Calculated properties

| Formula | Symmetry | Functional | Remark | Bulk modulus [GPa] |
|---|---|---|---|---|
| MgTaPt2 | Pmm2, #25 | DFT (PBEsol) | - | 199 |
| W2NbB2 | P4/mbm, #127 | SevenNet-0 (machine-learned potential) | - | 293 |
| Sc4Zr2In2ON | I4/mmm, #139 | MACE-MPA-0 (machine-learned potential) | - | 102 |
| RbMg4Sb3 | P4/mmm, #123 | DFT (PBEsol) | - | 23 |
| TeAsBr | P3m1, #156 | DFT-LDA | - | 35 |
| Na2AcLaSe4 | P2/m, #10 | SevenNet-0 (machine-learned potential) | - | 31 |
| TaVAl | Imma, #74 | MACE-MPA-0 (machine-learned potential) | - | 159 |
| Ga4AsBi3 | P-43m, #215 | SevenNet-0 (machine-learned potential) | - | 38 |
| Ca2HfSnO6 | C2/m | MACE-MPA-0 (machine-learned potential) | - | 153 |
| Na4AlInI6 | C2/m | DFT (PBEsol) | doubtful: it relaxed to a cell whose proportions differ from the given one's by over 8% | 18 |
| Sc6In3P2N | C2/m, #12 | PET-OMat-S (machine-learned potential) | - | 71 |
| FrOsF6 | R-3, #148 | HISS | - | 6 |